1. ThCo₂Si₂ (I4/mmm, No. 139): r²SCAN electrons per atom (filled shells, Si 3p) 2.9, band centre from the Fermi level (filled shells, Si 3p) -3.39 eV
2. Sc5NiIr4 (P4/mmm): r²SCAN net magnetic moment 0.00 μB per atom
3. KAgPb₂ (Cmcm, No. 63): r²SCAN interband ε2 (3 eV) 14, interband ε2 (5 eV) 3.4
4. K₃Sr₂PtO₆ (C2/m, No. 12): r²SCAN mean Bader charge (K) 0.81 e, mean Bader charge (Sr) 1.56 e, mean Bader charge (Pt) 1.67 e, mean Bader charge (O) -1.21 e
5. Co₃Ir₅ (Cmmm, No. 65): r²SCAN states at the Fermi level per eV per atom of its element (Co 3d) 0.83, states at the Fermi level per eV per atom of its element (Ir 5d) 0.81
6. URuSb (P6̄2m, No. 189): r²SCAN net magnetic moment 0.75 μB per atom
7. K2PbCu2Br6 (C2/m): r2SCAN+rVV10 mean Bader charge (K) 0.87 e, mean Bader charge (Pb) 1.18 e, mean Bader charge (Cu) 0.50 e, mean Bader charge (Br) -0.65 e
8. BaCrF₅ (C2/c, No. 15): r2SCAN+U distance to the next valence band of its spin 0.13 eV